DFT results

* iron platinum (FePt) (C2/m): r2SCAN meta-GGA magnetic moment 1.75 μB per atom [observed: FePt (L1_0, P4/mmm): saturation moment per atom = 1.7 μB (approximate value, magnetometry)]